DFT results

trigonal ordered Sn0.5Si0.5C (P3m1, No. 156), ε_[0001] = -1%, uniaxial; DFT-PBEsol; unit-cell parameter a: 3.328 Å; unit-cell parameter c: 16.25 Å; theoretical density: 5.461 g/cm³; avg. NN distance r_NN: 1.974 Å; shortest Sn nearest-neighbour distance: 2.089 Å; longest Sn bond length in the first coordination shell: 2.183 Å